First-principles data

At the RPBE ΔSCF on r2SCAN+rVV10 geometries level, a surface Ir atom (bonded to 9 Ir, and to Si of the adsorbate; 0.1 Å above the adsorbate-free surface's top heavy atom) beside intact adsorbed SiBr4 on bare Ir(111) (coverage 0.98 per nm²) (remark: its lab check passed, but had no case like this; at best metastable, as a reacted form is lower) shows a core-level Ir 4f7/2 binding energy (from the Fermi level, calibrated to one measured line) of 60.50 eV and a core-level Ir 4f7/2 binding-energy shift (relative to the substrate's own line) of -0.31 eV.